Calculated properties

1. MnSnS4, neutral Sn vacancy in a sheet, 36-atom cell: PBEsol (remark: doubtful: the moment doesn't fit the electron count, so bands are partly filled on this k-mesh) M_tot per cell 17.63 μB, largest local spin magnetic moment μ_spin 2.801 μB
2. Hf2ZrS2Se4 (P-3m1), Nb substituting for Zr, 1 in 4: HSE06+D3(BJ) (remark: doubtful) M_tot per cell 0.500 μB, largest local spin magnetic moment μ_spin 0.275 μB